compound, symmetry, case, theory, defect formation energy [eV]
ordered Hf0.4Zr0.6N, C2/m, "neutral hafnium vacancy defect (Vac_Hf), 30 atoms per supercell, pure elements as reference", SevenNet-0 (machine-learned potential), 2.80